Calculated properties

Crystal; Symmetry; Theory; net magnetization [μB/atom]
La2 Mo1 O6; C2/c; DFT-PBE; 0.00
RaAl2Po4; Cccm; r²SCAN+rVV10; 0.00